Simulation summary

Calculations on γ-MnS (P63mc, No. 186) with r2SCAN meta-GGA yield a mean Bader basin volume (Mn) of 13.8 Å³ and a mean Bader basin volume (S) of 28.9 Å³.
With r2SCAN meta-GGA, we obtain for NiSc (Pnma, No. 62) a mean Bader basin volume (Sc) of 11.5 Å³ and a mean Bader basin volume (Ni) of 21.1 Å³.
With r²SCAN+rVV10, we obtain for Ba8Sb5I (I-4) a mean Bader basin volume (Ba) of 30.8 Å³, a mean Bader basin volume (Sb) of 55.6 Å³ and a mean Bader basin volume (I) of 51.1 Å³.
Calculations on PdZrHf4 (P4/mmm, No. 123) with r2SCAN meta-GGA yield a mean Bader basin volume (Hf) of 20.1 Å³, a mean Bader basin volume (Zr) of 22.5 Å³ and a mean Bader basin volume (Pd) of 22.0 Å³.